Calculated properties

Within r2SCAN meta-GGA, GaTi6C (R-3) is found to have a DOS at E_F of 0.65 per eV per atom.

Within r2SCAN meta-GGA, Sc6P2Te3Se (C2/m) is found to have a ρλ along the worst axis of 63.3 ×10⁻¹⁶ Ω m².

Within r2SCAN meta-GGA, Zn2Ag2Mg3P4 (P-3m1) is found to have a formation energy of -0.29 eV/atom.

Within HSE06 hybrid DFT, NaLi2NpO4 (Cm) is found to have a calculated bandgap energy of 3.13 eV.